SnMnN2 in P3m1, no. 156, +1.5% (0001) biaxial strain
functional: rev-vdW-DF2
average volume per atom: 15.1 Å³/atom

Co2NiAg in R3m
functional: DFT (PBEsol)
average DOS within approximately ±0.2 eV of the Fermi level: 0.940 states/eV per atom
average Fermi velocity: 3.184 10⁵ m/s
degree of spin polarisation around E_F: -65.07 %
max. atomic spin moment m_s: 1.699 Bohr magnetons
direction-averaged ω_p: 5.997 eV
intraband plasma energy for polarisation parallel to the basal plane: 6.265 eV